First-principles data

Crystal & Space group & Case & Method & Result & experiment \\
\hline
indium(III) phosphide & - & -0.5% biaxial strain in the (001) plane & PET-OMAD-S+D3(BJ) (machine-learned potential) & frequency of the lowest Γ-point optical mode (negative values denote imaginary frequencies) 308.7 cm^-1 & - \\
FeBC & P6$_{3}$mc, No. 186 & - & PET-OMat-S (machine-learned potential) & frequency of the lowest Γ-point optical mode (negative values denote imaginary frequencies) 96.99 cm^-1 & - \\
KAsO2 & R-3m & - & DFT (PBE) & frequency of the lowest Γ-point optical mode (negative values denote imaginary frequencies) -218.4 cm^-1 & - \\
paraelectric LN & R-3c, No. 167 & - & DFT (PBEsol) & frequency of the lowest Γ-point optical mode (negative values denote imaginary frequencies) -199.1 cm^-1; one-third of the trace of the high-frequency dielectric tensor 6.400; static refractive index n(0) averaged over directions 2.530; optical anisotropy Δn (n$_{e}$ − n$_{o}$) 0.139 & LiNbO3 (R3c): electronic permittivity 4.5 (single crystal, at 1060 nm, square of refractive index at 1.06 um), refractive index 2.31, size of the birefringence 0.09 (single crystal, at 589 nm) \\